Task: estimate the r²SCAN+rVV10 result for a neutral Si vacancy (site 1 of 2) in YSi2TaO8 (I-4) (24-atom cell, from the pure elements) (remark: doubtful: it includes the strain energy of another functional's geometry).
Answer: energy of formation 14.1 eV

Q: What does PBE give for V_Ti^{0} in Ti2Mo2CN (#119) (30-site supercell, all Δμ = 0 relative to the elemental phases)?
A: The energy of formation is 3.2 eV.

Task: estimate the PBEsol result for W_Nb^{0} in Nb2W3 (#139) (W-rich limit, 25-atom supercell).
Answer: energy of formation -0.2 eV

Task: estimate the SevenNet-0 (machine-learned potential) result for Mn_Mg^{0} (site 3 of 3) in MgMnTe2 (#156) (36-site supercell, all Δμ = 0 relative to the elemental phases).
Answer: energy of formation 1.6 eV